{"compound": "Mg4ScY3", "space_group": "P4/mmm, no. 123", "method": "r²SCAN", "formation energy from the elements [eV per atom]": -0.1}
{"compound": "RhMnMoGe", "space_group": "F-43m, no. 216", "method": "r²SCAN", "formation energy from the elements [eV per atom]": -0.3}